{"formula": "monoclinic AuSe", "sg": "C2/c, no. 15", "xc": "r²SCAN", "density of states within about 0.4 eV of the Fermi level [states/eV per atom]": 0.267}